{"formula": "BiAsTeSe2", "sg": "R3m, rhombohedral", "xc": "r2SCAN+rVV10", "shear modulus G [GPa]": 22.4, "elastic modulus [GPa]": 55.3, "ν": 0.24, "D_calc [g/cc]": 6.81, "K [GPa]": 31.1, "universal anisotropy index (5G_V/GR + KV/KR − 6)": 1.8}
{"formula": "Ba2Ir2Ga5", "sg": "P4/mmm, tetragonal", "xc": "DFT (r2SCAN)", "shear modulus G [GPa]": 27.3, "elastic modulus [GPa]": 70.9, "ν": 0.30, "D_calc [g/cc]": 7.15, "K [GPa]": 52.6, "universal anisotropy index (5G_V/GR + KV/KR − 6)": 4.5}
{"formula": "HoAu", "sg": "Pm-3m", "xc": "DFT (r2SCAN)", "shear modulus G [GPa]": 36.1, "elastic modulus [GPa]": 96.6, "ν": 0.34, "D_calc [g/cc]": 13.4, "K [GPa]": 101, "universal anisotropy index (5G_V/GR + KV/KR − 6)": 0.01}
{"formula": "TiTaNb2", "sg": "P4/mmm", "xc": "DFT (r2SCAN)", "shear modulus G [GPa]": 30.9, "elastic modulus [GPa]": 86.7, "ν": 0.40, "D_calc [g/cc]": 9.68, "K [GPa]": 147, "universal anisotropy index (5G_V/GR + KV/KR − 6)": 0.09}
{"formula": "LaAuO3", "sg": "Pbcm, orthorhombic", "xc": "DFT (r2SCAN)", "shear modulus G [GPa]": 50.9, "elastic modulus [GPa]": 133, "ν": 0.31, "D_calc [g/cc]": 8.43, "K [GPa]": 111, "universal anisotropy index (5G_V/GR + KV/KR − 6)": 0.44}
{"formula": "CaHf(AsO4)2", "sg": "I-4m2, tetragonal", "xc": "DFT (r2SCAN)", "shear modulus G [GPa]": 69.4, "elastic modulus [GPa]": 181, "ν": 0.30, "D_calc [g/cc]": 5.61, "K [GPa]": 149, "universal anisotropy index (5G_V/GR + KV/KR − 6)": 1.7}
{"formula": "Si3As4", "sg": "P-43m, cubic", "xc": "DFT (r2SCAN)", "shear modulus G [GPa]": 46.4, "elastic modulus [GPa]": 113, "ν": 0.21, "D_calc [g/cc]": 4.22, "K [GPa]": 65.8, "universal anisotropy index (5G_V/GR + KV/KR − 6)": 0.36}
{"formula": "Rh2IrPd", "sg": "R-3m", "xc": "DFT (r2SCAN)", "shear modulus G [GPa]": 135, "elastic modulus [GPa]": 348, "ν": 0.29, "D_calc [g/cc]": 14.8, "K [GPa]": 272, "universal anisotropy index (5G_V/GR + KV/KR − 6)": 0.45}
{"formula": "PdAu2Al6", "sg": "Immm, orthorhombic", "xc": "DFT (r2SCAN)", "shear modulus G [GPa]": 42.0, "elastic modulus [GPa]": 113, "ν": 0.34, "D_calc [g/cc]": 6.86, "K [GPa]": 118, "universal anisotropy index (5G_V/GR + KV/KR − 6)": 0.29}
{"formula": "Fe4Ni7Rh", "sg": "P-1, triclinic", "xc": "DFT (r2SCAN)", "shear modulus G [GPa]": 84.6, "elastic modulus [GPa]": 222, "ν": 0.31, "D_calc [g/cc]": 8.99, "K [GPa]": 199, "universal anisotropy index (5G_V/GR + KV/KR − 6)": 1.3}
{"formula": "NiMnV4O12", "sg": "C2", "xc": "r2SCAN+U", "shear modulus G [GPa]": 32.1, "elastic modulus [GPa]": 82.1, "ν": 0.28, "D_calc [g/cc]": 3.47, "K [GPa]": 61.6, "universal anisotropy index (5G_V/GR + KV/KR − 6)": 0.32}
{"formula": "Ba2Y2Mn4O11", "sg": "Cmmm, orthorhombic", "xc": "r2SCAN+U", "shear modulus G [GPa]": 82.2, "elastic modulus [GPa]": 209, "ν": 0.27, "D_calc [g/cc]": 6.02, "K [GPa]": 148, "universal anisotropy index (5G_V/GR + KV/KR − 6)": 0.44}